Within optB88-vdW//rev-vdW-DF2, CH₃CH₂I adsorbed on (0001)-oriented Ru precovered with ethylbenzene at 1.3 × 10¹⁴ molecules/cm² (1.59 nm² cell, PhEt: ethylbenzene) (remark: the same calculation in rev-vdW-DF2 missed its lab check on clean surfaces; the clean surface's cell may differ in width) is found to have a change in adsorption energy relative to the clean surface (positive = weaker binding) of 0.16 eV.

Within rev-vdW-DF2, PtCl2(CO)2 adsorbed on Si-terminated PtSi(011) (axes b < a < c) precovered with 3.8 CH3 per nm² (in-plane cell area 1.58 nm²) (remark: the layer rearranges into a higher form than its reference, and a lower one may exist; an adsorbed state may be short-lived; it may split as it lands) is found to have a Bader net charge Q_ads of -1.47 e, a work function change upon adsorption, ΔΦ of 0.51 eV and a highest adsorbate normal-mode frequency (harmonic approximation) of 2047 cm^-1.

Iron in an interstitial position in YAG garnet (at the chemical-potential limit giving the lowest formation energy, Δμ(Fe) = 0 eV (elemental reference)) was studied in r2SCAN with HSE06 band edges (remark: a lower state may be missing; an unsure finite-size correction; not checked against measurements), where its formation energy E_f of the defect with charge +4 for a Fermi level at the top of the valence band equals -5.14 eV and its formation energy E_f of the defect with charge +3 for a Fermi level at the top of the valence band equals -4.67 eV.

A pair made of a boron dopant on a silicon site and a titanium dopant on a silicon site in beta-silicon nitride (P6₃/m, #176) (energetically preferred configuration in each charge state) was studied in DD-r2SCAN (remark: the pair may not be bound; the supercell may bias an open shell's anisotropy; not checked against measurements), where its algebraically smallest eigenvalue of P_ij, the elastic dipole tensor, in the -2 charge state with E_F at the valence-band edge (positive if the crystal expands) equals -2.2 eV, its middle principal elastic dipole moment at charge -2, Fermi level at VBM (sign convention: positive expands the crystal) equals 7.2 eV and its highest principal component of the elastic dipole tensor, P_max (charge state -2, Fermi level at the valence band maximum, positive for expansion of the host) equals 10.8 eV.

A pair made of hydrogen in an interstitial position and interstitial oxygen in monoclinic hafnium oxide (P2₁/c, #14) (μ_tot(q = +2) = 1 μB, μ_tot(q = +1) = 0 μB, q = +2 in a metastable atomic configuration) was studied in DD-r2SCAN (remark: the pair isn't bound at some charges; one charge is only metastable; the host itself traps this carrier about as well), where its (+2/+1) CTL above the VBM equals 0.51 eV and its (+2/+1) CTL below the CBM equals 6.07 eV.

The etch step (*Si)SiH2F + H(g) → *Si• + SiH3F(g) (H• breaking the last Si-Si back bond) on H-Si(111) surface with each top Si atom singly terminated (simulation cell of 1.15 nm²) was studied in rev-vdW-DF2//r2SCAN+rVV10 (remark: r2SCAN+rVV10 missed its lab check on barriers; no saddle was found; semilocal DFT tends to lower or remove radicals' barriers), where its overall E_a (max. rise from any state to a later one, incl. desorption) equals 0.23 eV.

Within r²SCAN, an aluminum dopant on a silicon site in rhodium silicide (Pnma, #62) is found to have an Al Bader charge of 2.06 e, a local magnetic moment on Al of 0 μ_B, a defect relaxation volume of 1.7 Å³, a d_min(Al-Rh) of 2.46 Å and a d_min(Al-Si) of 2.67 Å.

The band of the symmetric C-H stretch of CH2 bonded to C and three Mo (one mode per cell) at the reacting site before the step Et* → CH2=CH2* + H* (earlier: Et is adsorbed alone) on bare Mo(110) (1.1 nm² cell) was studied in r2SCAN+rVV10 (remark: such values missed their lab check in r2SCAN+rVV10), where its harmonic vibrational frequency equals 2660 cm^-1 and its ω_harm (D in place of H) equals 1934 cm^-1.